DFT results

Calculations on the sublimation 1/2 Ti2(C11H17)2F6(s) → TiC11F3H17(g) (C11H17 has SMILES CCc1c(C)c(C)[c-](C)c1C) (molecular crystal, space group P21/c, Z = 8 in the primitive cell) with r²SCAN-D4//rev-vdW-DF2 (remark: the same calculation in rev-vdW-DF2 missed its lab check on differences between like compounds) yield a static sublimation energy without vibrational contributions of 106.5 kJ/mol and an enthalpy of sublimation at 298 K, estimated as the static sublimation energy minus 2RT of 101.6 kJ/mol.

Calculations on solid Y(hfac)3(C4H6N2)2 (C4H6N2 has SMILES Cn1ccnc1) (molecular crystal, space group C2/c, 2 formula units per primitive cell, hypothetical packing copied from the Dy analogue, an ordered model of a disordered crystal) with rev-vdW-DF2 (remark: this method missed its lab check on differences between like compounds; this functional's sublimation energies depend on the pseudopotentials) yield a static sublimation energy without vibrational contributions of 165.5 kJ/mol, a sublimation enthalpy ΔH_sub at 298 K of 158.2 kJ/mol, a rigid-molecule static sublimation energy (in-crystal molecular geometry) of 180.9 kJ/mol and an intramolecular energy change on going from the crystal conformation to the relaxed gas-phase conformation of -15.4 kJ/mol.

Calculations on the sublimation Ir2(cod)2Cl2(s) → Ir2(cod)2Cl2(g) (molecular lattice, primitive orthorhombic, sp. gr. Pbca, Z = 8) with r²SCAN+rVV10//rev-vdW-DF2 (remark: the same calculation in rev-vdW-DF2 missed its lab check on differences between like compounds) yield a static sublimation energy without vibrational contributions of 142.1 kJ/mol and an enthalpy of sublimation at 298 K, estimated as the static sublimation energy minus 2RT of 137.1 kJ/mol.

Calculations on solid La(thd)3(bipy) (hypothetical molecular crystal, P-1, primitive cell containing 2 f.u., structure prototype: the Dy analog) with PBE0-D4//rev-vdW-DF2 (remark: the same calculation in rev-vdW-DF2 missed its lab check on differences between like compounds) yield a static sublimation energy without vibrational contributions of 185.4 kJ/mol, a sublimation enthalpy ΔH_sub at 298 K of 181.1 kJ/mol and a D4 dispersion correction to the static sublimation energy of 225.9 kJ/mol.

With r²SCAN+rVV10//rev-vdW-DF2, we obtain for the sublimation 1/2 Li2(hmds)2(C5H10O)2(s) → LiC11H28NOSi2(g) (C5H10O has SMILES C1CCOCC1) (molecular crystal, space group P21/c, Z = 4 in the primitive cell) (remark: the same calculation in rev-vdW-DF2 missed its lab check on differences between like compounds) a static sublimation energy without vibrational contributions of 174.5 kJ/mol and an enthalpy of sublimation at 298 K, estimated as the static sublimation energy minus 2RT of 169.5 kJ/mol.

With r²SCAN+rVV10//rev-vdW-DF2, we obtain for solid Zr(C15H28N3)(NMe2)3 (C15H28N3 has SMILES CN(C)C(=NC1CCCCC1)[N-]C1CCCCC1) (hypothetical molecular crystal, P21/c, primitive cell containing 4 f.u., structure prototype: the Ti analog) (remark: the same calculation in rev-vdW-DF2 missed its lab check on differences between like compounds) a static sublimation energy without vibrational contributions of 151.3 kJ/mol and an enthalpy of sublimation at 298 K, estimated as the static sublimation energy minus 2RT of 146.3 kJ/mol.

Calculations on the sublimation Zr2(C6H15NSi)2(NMe2)4(s) → Zr2(C6H15NSi)2(NMe2)4(g) (C6H15NSi has SMILES CC[Si]([N-2])(CC)CC) (hypothetical molecular crystal, P21/c, primitive cell containing 2 f.u., structure prototype: the Ti analog) with r²SCAN-D4//rev-vdW-DF2 (remark: the same calculation in rev-vdW-DF2 missed its lab check on differences between like compounds) yield a static sublimation energy without vibrational contributions of 127.4 kJ/mol, a sublimation enthalpy ΔH_sub at 298 K of 125.7 kJ/mol and a D4 dispersion correction to the static sublimation energy of 91.7 kJ/mol.

With r²SCAN-D4//rev-vdW-DF2, we obtain for the sublimation 1/2 In2(C4H7O3)2(Me)4(s) → InC6H13O3(g) (C4H7O3 has SMILES COC(=O)C(C)[O-]) (molecular crystal, space group P1, 1 formula unit per primitive cell) (remark: the same calculation in rev-vdW-DF2 missed its lab check on differences between like compounds) a static sublimation energy without vibrational contributions of 133.9 kJ/mol and a sublimation enthalpy ΔH_sub at 298 K of 128.1 kJ/mol.

With rev-vdW-DF2, we obtain for solid Lu(C9H19N2)(C5Me5)2 (C9H19N2 has SMILES CCC(=NC(C)C)[N-]C(C)C) (hypothetical molecular crystal, P21/c, primitive cell containing 4 f.u., structure prototype: the Y analog) (remark: this method missed its lab check on differences between like compounds; this functional's sublimation energies depend on the pseudopotentials) a static sublimation energy without vibrational contributions of 153.5 kJ/mol, an enthalpy of sublimation at 298 K, estimated as the static sublimation energy minus 2RT of 148.5 kJ/mol, a rigid-molecule static sublimation energy (in-crystal molecular geometry) of 158.4 kJ/mol and an intramolecular energy change on going from the crystal conformation to the relaxed gas-phase conformation of -4.9 kJ/mol.

With rev-vdW-DF2, we obtain for the sublimation Ce2(OtBu)8(s) → Ce2(OtBu)8(g) (molecular crystal, space group P21/c, Z = 2 in the primitive cell) (remark: this method missed its lab check on differences between like compounds; this functional's sublimation energies depend on the pseudopotentials) a static sublimation energy without vibrational contributions of 167.8 kJ/mol, a sublimation enthalpy ΔH_sub at 298 K of 165.1 kJ/mol, a rigid-molecule static sublimation energy (in-crystal molecular geometry) of 170.8 kJ/mol and an intramolecular energy change on going from the crystal conformation to the relaxed gas-phase conformation of -3.0 kJ/mol.

Calculations on solid Ta(C2H6NO)(NMe2)4 (C2H6NO has SMILES CN(C)[O-]) (molecular crystal, space group Pca21, 8 formula units per primitive cell) with r²SCAN-D4//rev-vdW-DF2 (remark: the same calculation in rev-vdW-DF2 missed its lab check on differences between like compounds) yield a static sublimation energy without vibrational contributions of 91.5 kJ/mol, an enthalpy of sublimation at 298 K, estimated as the static sublimation energy minus 2RT of 86.6 kJ/mol and a D4 dispersion correction to the static sublimation energy of 59.4 kJ/mol.

Calculations on solid Ni(thd)2(C7H18N2) (C7H18N2 has SMILES CN(C)CCCN(C)C) (type: molecular crystal, space group: P21/c, Z (primitive): 4, model: ordered (actual crystal disordered)) with PBE0-D4//rev-vdW-DF2 (remark: the same calculation in rev-vdW-DF2 missed its lab check on differences between like compounds) yield a static sublimation energy without vibrational contributions of 121.8 kJ/mol, an enthalpy of sublimation at 298 K, estimated as the static sublimation energy minus 2RT of 116.9 kJ/mol and a D4 dispersion correction to the static sublimation energy of 148.4 kJ/mol.